Calculated properties

compound  space group  system  functional  remark  computed E$_{gap}$ [eV]  experimental value
K$_2$BaSnI$_6$  R3  -  SCAN0  -  4.46  -
FeNi$_4$Zn$_3$  P4/mmm  +2% biaxial strain in (001), no Poisson relaxation  r2SCAN meta-GGA  -  0.00  -
Sc$_7$Pd$_2$Te$_2$  Imm2  -  HSE06 hybrid DFT  -  0.00  -
Mo$_4$Rh$_8$Co$_3$Ni  Cm  -  r2SCAN+rVV10  -  0.00  -
ordered Ba$_{0.5}$Ca$_{0.5}$AgTeF  P4mm  fixed BaSrAg$_2$Te$_2$F$_2$ cell  GW (G0W0 from PBEsol)  -  2.05  -
TiSn$_2$S$_5$Se  Cm  -  rev-vdW-DF2  doubtful: the gap is so narrow that the bands may be crossed or inverted  0.09  -
Hf3Rh4Ni  P4/mmm  -  DFT (PBEsol)  -  0.00  -
La$_2$PdNiBi$_2$  P$\bar{6}$m2  -  HSE06 hybrid DFT  -  0.00  -
NaAg$_2$PS$_4$  I$\bar{4}$2m  -  DFT-LDA  -  1.37  -
ordered Ga$_{0.5}$Al$_{0.375}$In$_{0.125}$As$_{0.75}$Sb$_{0.25}$  Cm  +2.4% strain along the [100] axis, no transverse cell relaxation  r2SCAN meta-GGA  -  0.54  -
Ga4NPAs2  P-4m2  -  SOGGA11  doubtful: the gap is so narrow that the bands may be crossed or inverted  0.02  -
Sb$_2$O$_2$Se  Immm  under an applied pressure of 0.5 GPa  HSE06 hybrid DFT  doubtful  0.21  -
Ba$_6$Au$_3$Sb$_2$As  C2/m  Immm ordering  HSE06 hybrid DFT  doubtful: the k-points may have missed a band edge, or a crossing of bands  0.94  -
Mg$_2$CuInSe$_4$  P1  Cm-ordered, unlike-pair fraction 46%  HSE06 hybrid DFT  -  1.02  -
Sr$_2$Hf$_2$ZrO$_8$  C2/m  -  HSE06 hybrid DFT  -  5.70  -
ordered HfS$_{1.5}$Se$_{0.5}$  Fmm2  under an applied pressure of 12 GPa  HSE06+D3(BJ)  -  0.00  -
Hf5ZrSe3  R3  -  DFT-LDA  -  0.00  -
AlTi4W5  P4/mmm  -  HSE06 hybrid DFT  -  0.00  -
C$_4$H$_8$N$_2$S$_2$  C2/c  under an applied pressure of 2 GPa  r2SCAN+D3(BJ)  -  3.75  -
Sc$_2$Bi$_2$Sb$_2$Se$_9$  Cm  -  r2SCANh  -  1.40  -
NbW$_4$CrN$_6$  P$\bar{6}$m2  (10$\bar{1}$0)-layered antiferromagnetic order  HSE06 hybrid DFT  -  0.00  -
Ba3SSe2  P-3m1  +2% biaxial strain in the (11-20) plane  evGW0@PBEsol  -  3.48  -
Al$_6$S$_2$OSe$_6$  Imm2  -  GW (G0W0 from r2SCAN)  -  4.42  -
CHCl$_3$  P6$_3$  under an applied pressure of 8 GPa  HSE06+D3  -  6.32  -
ZrTaV$_6$  Amm2  -  HSE06 hybrid DFT  -  0.00  -
ordered LaInSe$_{0.5}$S$_{2.5}$  Cm  -  B1WC  -  1.20  -
ScIr$_2$Ga  Fm$\bar{3}$m  -  DFT-LDA  -  0.00  -
H8NC3Cl  P21/c  +2.4% uniaxial strain along [010], other dimensions held  r2SCAN meta-GGA  -  6.03  -
platinum mercury fluoride PtHgF₆  R3̄  on the lattice of NiHgF6  PBE0  -  4.67  -
LaAu$_4$Al$_3$  P4/mmm  fixed LaAu$_4$Ga$_3$ cell  HSE06 hybrid DFT  -  0.00  -
Heusler MnCo$_2$Si  Fm$\bar{3}$m  biaxial ε$_∥$ = -2.4%, (001) plane  PBEsol+SOC  -  0.00  unstrained MnCo2Si (full-Heusler, Fm-3m): band gap 0 eV (metallic, no gap)
In$_7$Bi$_3$As$_2$Sb$_2$  R3m  -  HSE06 hybrid DFT  -  0.00  -